{"compound": "a-Si3N4 slab terminated by NH2 (4.3 nm⁻²) and NH (4.3 nm⁻²)", "system": "reaction [C4H10O3Si]H* + HfCp(NMe2)3 → [C4H10O3Si]Hf(C5H5)(NMe2)2* + HNMe2 (HfCp(NMe2)3 = (cyclopentadienyl)tris(dimethylamido)hafnium) at a full inhibitor layer of butyltrihydroxysilane (bound by Si(nBu)(OH)3 + NH2* → SiC4H11O3* + NH3; 3.4 per nm²), 1.16 nm² surface unit cell, gas-phase pressure of 10 Pa", "method": "transition-state theory on ωB97M-V//r2SCAN+rVV10", "remark": "not checked against measurements; an unconfirmed saddle; its edge-sharing tetrahedra may be unusually reactive; one patch of a glass that a learned potential made; the separated products may be too high; the slab has a lower form; with estimated vibrations", "log10 of the net rate per site in s⁻¹, ignoring competing reactions (150 °C)": -2.9, "log10 of the net rate per site in s⁻¹, ignoring competing reactions (250 °C)": -3.5, "log10 of the net rate per site in s⁻¹, ignoring competing reactions (350 °C)": -3.9}